DFT results

crystal & space group & case & theory & remark & result \\
\hline
amorphous In-Zn oxide (In:Zn = 1:1) & - & Zn atom (bonded to 5 O at 2.00 to 2.32 Å), defect-free, quenched sample 6 & LAK on r²SCAN geometries & such values missed their lab check; a learned potential made the glass & C_Q(⁶⁷Zn) -18.0 MHz \\
OH-terminated amorphous SiO$_2$ (4.1 OH nm⁻²) & - & etch step (*O)SiF3 + Cl2(g) → *OCl + SiClF3(g) (Cl2 breaking the last Si-O back bond; once the site has reacted with 1 HF), at the Si that starts bonded to F at 1.56, F at 1.57, F at 1.58 and O at 1.59 Å, whose 1.59 Å bond breaks, 1.45 nm² cell & HSE06-D3(BJ)//r²SCAN+rVV10 & one patch of a glass that a learned potential made; one site of one small amorphous model; the surface is metastable, as it has a lower form & computed E$_g$ of the thin slab before reaction, surface states included 7.44 eV; vacuum-referenced highest occupied eigenvalue of the slab prior to the step -9.25 eV; lowest unoccupied level of the slab relative to the vacuum level before reaction -1.81 eV; computed thin-slab bandgap (transition state, surface states included) 1.87 eV; computed HOMO–LUMO gap of the thin slab after the step (including surface states, any gaseous product removed) 5.70 eV; highest occupied eigenvalue of the reacted slab, referenced to the vacuum level, with no gas-phase products present -8.27 eV \\
Ir(111) (clean) & - & band of the Ti-N stretch of N bonded to two C and Ti (one mode per cell) at the reacting site after the step Ti(NMe2)4 → Ti(NMe2)3* + NMe2*, 1.0 nm² cell & rev-vdW-DF2 & the product may have lower forms & bond length averaged over the stretching bonds 1.931 angstrom \\
monoclinic hafnium oxide & - & hafnium-site technetium, charge -1, spin 1, about C1 symmetry, nucleus: Hf with 7 O at 2.04 to 2.25 Å, 3.39 Å from the atom with the most spin & r²SCAN on HSE06 geometries & - & integrated spin magnetization in the atom's Voronoi volume 0.001 electrons \\
hydroxylated hexagonal La$_2$O$_3$(0001) surface at a coverage of 10.0 OH nm⁻² & - & Al atom (in CH3AlCl; bonded to C and Cl, and to 2 O of the surface) of the adsorbed product of the step O-H* + AlMe2Cl → O-AlMeCl* + CH4, coverage 0.83 per nm² & r²SCAN on r²SCAN+rVV10 geometries & one of several forms of this termination; the surface is metastable, as it has a lower form; the product may have lower forms; a little less sure, as it converged slowly & Bader charge of Al with the core hole (hole charge included) 2.64 e; Bader electron gain ΔN of the adsorbate in response to core ionization (overestimates the transferred charge) 0.32 \\
MoI$_4$(g) + 4/3 Si$_3$H$_8$(g) → MoSi$_2$(s) + 2 SiI$_2$(g) + 16/3 H$_2$(g) & - & - & ωB97M-V with measured sublimation enthalpies and rev-vdW-DF2's formation energy of the solid & this method missed its lab check & enthalpy of reaction at 298 K -2.20 eV \\
Hf on W's site in amorphous W64B20N16 & - & mean over sites & RPBE on r²SCAN geometries & not checked against measurements; a learned potential made the glass; some hops differ from the host atom's; sites were chosen for an easy hop of the host's atom & E$_b$(solute–V_W), neighbouring pair, positive for attraction 0.93 eV \\
Mo & Im-3m & B-O pair (interstitial B and interstitial O), 108-site supercell & PBEsol on rescaled r²SCAN geometries & not checked against measurements; the interaction reaches far, so further shells and periodic images may matter & binding energy (most stable structure identified, positive for attraction and negative for repulsion) 0.513 eV \\
interstitial H near the interface of Al2O3 on As-terminated GaAs(001) & - & 8.8 Å into the GaAs from interface 1, the upper As-terminated (001) face of GaAs against Al2O3, bonded to 1 As + 1 Ga at charge +1, bonded to 1 Ga at charge -1 & r2SCAN meta-GGA & one site in one model; the same calculation in HSE06 missed its lab check & effective correlation energy U (negative for negative-U behavior), charge state 0 -0.75 eV \\
amorphous In-Ga-O with In:Ga = 1:1 & - & O atom (bonded to 1 In and 2 Ga; 3.99 Å from the defect) at an O vacancy with one H 3.7 Å away (charge -1; as H on metal; the missing O was bonded to 1 In and 2 Ga; the metals nearest to the vacant site are In at 1.5 Å, In at 2.0 Å, In at 2.4 Å, In at 3.3 Å and Ga at 3.3 Å) & r2SCAN meta-GGA & such values missed their lab check; a learned potential made the glass; it may ionize in a larger cell; metals trap two of the electrons, and in HSE06 such forms are almost never as stable as charge +1 & ¹⁷O C_Q 3.49 MHz; electric field gradient asymmetry parameter 0.25 \\
bare Ru(0001) & - & N atom (bonded to 2 C and Zr, and to Ru of the surface; one of 2 alike) of intact adsorbed ZrCp(NMe2)3, coverage 0.99 per nm² & r²SCAN ΔSCF on r²SCAN+rVV10 geometries & its lab check passed, but had no case like this; partly dissociated, with a bond stretched by over 18% & BE(N 1s) relative to the Fermi edge with single-line experimental calibration 398.61 eV \\
the reaction chd* → cyclo[CH2CHCHCHCHCH]* + H* on Rh(111) precovered with 9.9 F per nm² & - & 1.01 nm² cell, chd: 1,3-cyclohexadiene & harmonic transition-state theory on rev-vdW-DF2 & this method missed its lab check on clean surfaces' barriers; any barrier to entering the layer is left out; may be too fast, as any rise to the separated fragments isn't counted & log10 of the reactive sticking coefficient at 300 °C, neglecting site blocking by the layer 0.0 \\